Calculations on the (001) surface of monoclinic VOF3 [#14] (top layer F, then F, from the bulk band edges) with r²SCAN+rVV10 yield an electron affinity of 6.5 eV.
With HSE06 hybrid DFT, we obtain for the (102) surface of Ba2GdCl7 [P21/c] (ending in 2 Cl over Cl, from the bulk band edges) an electron affinity of 2.3 eV.
Calculations on the (102) surface of tetragonal Bi2OSe2 [#129] (top layer Se, then Se and O, from the bulk band edges) with r²SCAN+rVV10 yield an electron affinity of 5.0 eV.
With HSE06 hybrid DFT, we obtain for the (100) surface of KClO3 [Pnma] (ending in 2 O over K, from the bulk band edges) an electron affinity of 0.3 eV.
Calculations on the (170) surface of orthorhombic ZrS3 [#63] (top layer S, then S, Zr, S, S, S, S, Zr, S and Zr, from the bulk band edges) with r²SCAN+rVV10 yield an electron affinity of 4.8 eV.
Calculations on the (001) surface of monoclinic Ag2Al2Te3Se [#5] (top layer Ag, then Te, from the bulk band edges) with r²SCAN+rVV10 yield an electron affinity of 3.7 eV.
With HSE06 hybrid DFT, we obtain for the (10-14) surface of rhombohedral LaFeO3 (top layer O, then LaFeO, from the bulk band edges) an electron affinity of 2.8 eV.
With HSE06 hybrid DFT, we obtain for the (110) surface of tetragonal HgBeTe2 [#122] (top layer Te, then HgBe, from the bulk band edges) an electron affinity of 3.5 eV.
With HSE06 hybrid DFT, we obtain for the (11-20) surface of CoSc7I12 [R-3] (ending in I over I, I and Sc, from the bulk band edges) an electron affinity of 3.9 eV.
Calculations on the (100) surface of orthorhombic Mg2TiO2(BO3) [#55] (top layer a half-occupied layer of Mg, then 2 O, O, 2 O, B, Ti, Ti, B, 2 O, O, 2 O, 4 Mg and 2 O, from the bulk band edges) with r²SCAN+U yield an electron affinity of 1.8 eV.
With HSE06 hybrid DFT, we obtain for the (011) surface of monoclinic C12H8Ca2O6 [#14] (top layer O (out of HO), then H, H (out of HO) and O, from the bulk band edges) an electron affinity of 2.6 eV.
Calculations on the (101) surface of tetragonal MgHfN2 [#141] (top layer MgN, then HfN, from the bulk band edges) with r2SCAN meta-GGA yield an electron affinity of 3.0 eV.
With HSE06 hybrid DFT, we obtain for the (011) surface of β-Al2TiO5 [Cmcm] (ending in O over TiO, from the bulk band edges) an electron affinity of 3.1 eV.
With HSE06 hybrid DFT, we obtain for the (110) surface of orthorhombic CaZnO2 [#33] (top layer ZnO, then ZnO, from the bulk band edges) an electron affinity of 3.6 eV.
With r2SCAN meta-GGA, we obtain for the (10-11) surface of rhombohedral LiCa3OsO6 [#167] (top layer a half-occupied layer of LiCa, then O, from the bulk band edges) an electron affinity of 2.6 eV.
Calculations on the (210) surface of orthorhombic BaTe2 [#62] (top layer Ba, then 2 Te, from the bulk band edges) with r²SCAN+rVV10 yield an electron affinity of 3.5 eV.
Calculations on the (001) surface of monoclinic SrCaSn(PO4)2 [#11] (top layer Sn, then O, from the bulk band edges) with HSE06 hybrid DFT yield an electron affinity of 0.9 eV.
With HSE06 hybrid DFT, we obtain for the (010) surface of orthorhombic Ca2ScGaTe5 [#36] (top layer Te, then Te, from the bulk band edges) an electron affinity of 4.4 eV.
With HSE06 hybrid DFT, we obtain for the (0001) surface of rhombohedral GaS [#160] (top layer S, then Ga, from the bulk band edges) an electron affinity of 3.8 eV.
Calculations on the (100) surface of monoclinic Si2Se3S [#8] (top layer Se, then S, from the bulk band edges) with HSE06 hybrid DFT yield an electron affinity of 3.6 eV.
With r²SCAN+rVV10, we obtain for the (010) surface of orthorhombic Sr2YGaTe5 [#36] (top layer a half-occupied layer of Te, then Te, from the bulk band edges) an electron affinity of 4.9 eV.
With HSE06 hybrid DFT, we obtain for the (110) surface of orthorhombic FeAlF5 [#71] (top layer a half-occupied layer of F, then F and FeAlF2, from the bulk band edges) an electron affinity of 2.2 eV.
With r2SCAN meta-GGA, we obtain for the (010) surface of Cu2SiS3 [Cmc21] (ending in Cu2SiS3 over Cu2SiS3, from the bulk band edges) an electron affinity of 3.7 eV.
With r2SCAN meta-GGA, we obtain for the (010) surface of monoclinic Zn3Se2S [#9] (top layer Zn2SeS, then Zn2Se2, from the bulk band edges) an electron affinity of 3.9 eV.